First-principles data

At the r²SCAN+rVV10 level, the etch step (*Ge)2(*GeH)GeF + F(g) → (*Ge)2GeF2 + *GeH• (F• breaking the Ge-Ge dimer bond) on mono-H-terminated Ge(100)-(2×1) (one H bonded to each dimer atom) (in-plane supercell area: 1.28 nm2) (remark: this method missed its lab check on barriers; a barrierless path may exist; its electronic state is in doubt; semilocal DFT tends to lower or remove radicals' barriers) shows an ETS − EIS of 0.22 eV, an energy of the transition state relative to the isolated reactants of -2.98 eV and a backward reaction barrier of 0.43 eV.
According to rev-vdW-DF2//r²SCAN+rVV10, the etch step (*O)3SiF + HF(g) → (*O)2SiF2 + *OH (HF breaking the Si-O back bond; biaxially strained by +4%) on hydroxylated (101) face of α-cristobalite (SiO2) bearing 4.9 Q³ silanols per nm² (lateral cell size: 1.76 nm²) (remark: r2SCAN+rVV10 missed its lab check on barriers; a higher saddle may lie on the way) has an activation barrier relative to the adsorbed reactants of 1.51 eV, an E(TS) − E(separated reactants) of 0.78 eV and a ΔE‡_rev of 1.01 eV.
At the HSE06-D3(BJ)//r²SCAN+rVV10 with a ωB97M-V cluster correction level, the reaction Ga(CH3)2* + H* → GaCH3* + CH4(g) (elimination from an adsorbed fragment; the group's CH3 leaves with the other site's H, and its Ga atom bonds to that site) at two bonded surface atoms (Si-Ga(CH3)2 and Si-H) on otherwise saturated H/Si(110) surface (computational cell spanning 1.25 nm^2) (remark: not checked against measurements) shows a barrier height ΔE‡ of 2.37 eV and a backward activation energy from the adsorbed product complex of 1.35 eV.
According to RPBE//r²SCAN+rVV10, the reaction O-H* + Ti(NMe2)4 → O-Ti(NMe2)3* + HNMe2 (first ligand exchange) on Si0.5Ge0.5(100), each dimer Si-OH/Ge-H, with the orientation alternating between the two sides of the row (1.22 nm² simulation cell) (remark: r2SCAN+rVV10 missed its lab check on barriers; one random arrangement of the alloy) has an activation barrier relative to the adsorbed state of 0.06 eV, an apparent activation energy (TS relative to the separated reactants) of 0.42 eV, a backward barrier from the adsorbed products of 0.36 eV and an energetic span δE, max(Ej − Ei) with state j after state i, desorption included of 0.42 eV.
At the r²SCAN+rVV10 level, the etch step *WOF + *F → WOF2(g) (the W is an adatom, and takes F from the terrace) on (110) surface of tungsten carrying 0.9 F per nm² on the terrace (in-plane supercell area: 1.13 nm2) (remark: not checked against measurements; a higher saddle may lie on the way) shows an E_act of 0.57 eV and a backward barrier from the adsorbed product state of 0.20 eV.
According to HSE06-D3(BJ)//r²SCAN+rVV10 with a ωB97M-V cluster correction, the etch step (*N)2(*NH)SiF + HF(g) → (*N)(*NH)SiF2 + *NH (HF breaking the Si-N back bond (to *N)) on β-Si3N4(0001) slab covered with 6.0 F/nm² and 6.0 NH/nm² (lateral cell size: 1.50 nm²) (remark: r2SCAN+rVV10 missed its lab check on barriers) has an activation barrier relative to the adsorbed reactants of 1.20 eV and an E(TS) − E(separated reactants) of 1.04 eV.
According to RPBE//r²SCAN+rVV10, the reaction SiH2Cl2 → SiH2Cl* + Cl* (dissociative adsorption) on bare α-Al2O3(0001) (computational cell spanning 1.37 nm^2) (remark: r2SCAN+rVV10 missed its lab check on barriers) has an energy barrier relative to the adsorbed reactants of 0.19 eV, a ΔE‡ relative to separated reactants of 0.20 eV and a ΔE‡_rev of 1.15 eV.
According to rev-vdW-DF2 on r²SCAN+rVV10 geometries, the reaction Si-O + NH3 → Si-NH2 + H-O of one molecule with one Si-O bond in amorphous Zn2SiO4 (at one 1.61 Å bond picked as typical, with the attacked Si bonded to 4 O, and the leaving O to 1 Si and 2 Zn at angles of 108° and 143° to the bond) (remark: barely checked against measurements; a learned potential made the glass; other bonds change too; probably about 0.2 eV too low, to judge by coupled cluster on molecules; the search is unsure in glasses with a metal; includes the molecule's move from another atom, where it may react more easily; the attacked bond doesn't fully break) has an activation energy relative to the molecule's lowest-energy state next to the bond of 1.61 eV.
At the ωB97M-V//r²SCAN+rVV10 level, the reaction O-H* + AlMe2(OiPr) → O-AlMe(OiPr)* + CH4 (first ligand exchange) on hydroxylated anatase TiO2(001) with 4.7 terminal OH/nm² (1.28 nm² simulation cell) (remark: r2SCAN+rVV10 missed its lab check on barriers; a barrierless path may exist) shows an activation barrier relative to the adsorbed state of 0.92 eV, an apparent activation energy (TS relative to the separated reactants) of -1.40 eV and a backward barrier from the adsorbed products of 1.80 eV.